DFT results

DFT-PBEsol run on cubic CaInLaGa (F4̄3m) (remark: without LO-TO splitting) finished: top zone-centre optical mode = 168 cm-1
LDA+U run on triclinic MnAl₂S₂Se₂ (P1) finished: magnetic moment per atom = 0.7 Bohr magnetons per atom
DFT-r2SCAN run on monoclinic Ba₄P₂ClBr (P2/m) finished: unit cell dimension a = 8.111 Å, lattice parameter b = 4.683 Å, lattice parameter c = 8.183 Å, density ρ = 4.113 g/cm3, average nearest-neighbour interatomic distance = 3.251 Å, conventional unit cell angle β = 109.3 deg
DSH run on trigonal BaP₂O₆ (barium metaphosphate) (P3̄1m) finished: calculated energy band gap = 8.6 eV